Simulation summary

r2SCAN+rVV10 run on NbPd4 in I4/m, (100) surface, 12.5 Å film finished: work function = 4.48 eV
PBEsol run on (110)-oriented Ta2S3 surface in #11, thickness t = 11.4 Å finished: work function = 3.50 eV
HSE06 run on Au3Ag8, (100) surface slab, around 9 Å thick, {510} surface in the parent cubic setting, substitutional Cu on the outermost Ag sites finished: work function = 4.26 eV
SCAN+rVV10 run on (101)-oriented MgTi surface in #129, thickness t = 16.4 Å finished: work function = 3.69 eV
r2SCAN run on (110)-oriented B2 VRu surface in #221, thickness t = 12.6 Å finished: work function = 4.64 eV
r2SCAN run on IrCoNi2Al4 in I4mm, (100) surface, 6.0 Å film finished: work function = 4.94 eV
MS-PBEl run on InSn2Te4 in I-42d, (110) surface, 3.7 Å film finished: work function = 5.08 eV
HSE06+D3(BJ) run on Ta2WS5Se in #8, nanosheet, 2L (remark: doubtful) finished: work function = 5.99 eV
HSE06 run on (010)-oriented Ca3Co4Ga2 surface in #12, thickness t = 6.1 Å (remark: doubtful) finished: work function = 3.16 eV
EV93 run on (100)-oriented CdIn2GeAs4 surface in #121, thickness t = 15.1 Å finished: work function = 3.48 eV
MS-PBEl run on (11-20)-oriented SrMgNiGa surface in #160, thickness t = 8.5 Å finished: work function = 3.13 eV
SOGGA run on (100)-oriented MgLaPd2Zn surface in #119, thickness t = 8.0 Å finished: work function = 3.61 eV
r2SCAN run on (100)-oriented Sc2Cu2Zn3 surface in #12, thickness t = 8.3 Å finished: work function = 3.40 eV
HSEsol run on Ti2Pt2In, (100) surface slab, thickness: approx. 7 Å, indexing: ordered cell, substitution: Cu for outermost Pt (remark: doubtful) finished: work function = 4.03 eV
r2SCAN run on YZrGe in I4/mmm, (100) surface, 8.2 Å film finished: work function = 3.34 eV
r2SCAN run on Ni2AuIn4, (10-11) surface slab, thickness: approx. 7 Å, indexing: ordered cell, substitution: Ag for outermost In finished: work function = 4.28 eV